Computed values

Crystal, Symmetry, Case, Functional, Remark, Result, lab value
monoclinic tungsten(VI) oxide, P21/c, -, HSE06, doubtful: it includes the strain energy of another functional's geometry, ΔHf -2.13 eV atom⁻¹, formation enthalpy -201.4 kcal/mol
trigonal PtCu2, P-3m1, "(11-20) slab, 8.0 Å film", LDA, -, calculated Eg 0.00 eV, -